Simulation summary

| Compound | Theory | Density of states within about 0.2 eV of the Fermi level [states/eV per atom] | Spin polarisation near the Fermi level [%] | Largest spin moment on one atom [μB] |
|---|---|---|---|---|
| K2NiF4-type CrO<sub>4</sub>Sr<sub>2</sub> | GGA-PBEsol | 0.384 | 90.25 | 1.588 |